compound  symmetry  case  functional  remark  density of electronic states g(E) within roughly 0.4 eV on either side of the Fermi level [states/eV per atom]
GaSiTe4  I-4  S substituting for Te, 1 in 20  PBEsol  -  0.508
ditantalum silicide  #140  Sn substituting for Si (Sn_Si), substituted fraction x = 1/8  r2SCAN  -  0.560
VMo7  R-3m  -  HSE06  -  0.412
VNbB  #139  neutral N interstitial defect (N_i), supercell of 30 atoms  HSE06  -  0.273
Ni6ScGe4  #187  Bi substituting for Ge (Bi_Ge) (9-fold site), substituted fraction x = 1/12  PBEsol  doubtful: the average over energy may be far from the value at the Fermi level itself, and can even change the other way  0.530
ZrCuGa  P-6m2  neutral Cu interstitial, 36-atom cell  optPBE-vdW  -  0.475
Cu3AgLa2  #69  Au substituting for Ag (Au_Ag), substituted fraction x = 1/6  AM05  -  0.678
AuRh2Sc5  #69  -  r²SCAN+SOC  -  0.836
Al6Mn  #63  -  HSE06  -  0.212
CuAuBa2  #26  Pd substituting for Au (Pd_Au), substituted fraction x = 1/8  PBEsol  -  0.658
MoW12Ta3  #12  -  r²SCAN+D3(BJ)+SOC  -  0.363
Ga2AgAu5  #140  neutral Au vacancy (V_Au) (6-fold site), supercell of 32 atoms  r2SCAN  -  0.266